indium(III) bromide (C2/m, #12) by r2SCAN+rVV10 -> calculated Kane energy of the transition across the least direct gap 1.48 eV
Ni11P4 (P1) by DFT (r2SCAN) -> formation energy -0.4 eV per atom